Simulation summary

DFT (PBEsol) predicts that the (11-20) surface of HfSiC2 (P63mc) (6.6 Å film) has a calculated band gap of 0.9 eV.

PET-OMAD-S (machine-learned potential) predicts that LiGaS2 (P-3m1) has a lowest ω_opt(Γ) (< 0 if imaginary) of 145.5 1/cm.